Simulation summary

r²SCAN+rVV10 gives C7H13NO2S2 (P21) an energy spacing of the two uppermost valence bands of 0.11 eV.
r²SCAN+rVV10 predicts that LiAuI<sub>4</sub>O<sub>12</sub> (#2) has an energy spacing of the two uppermost valence bands of 0.18 eV.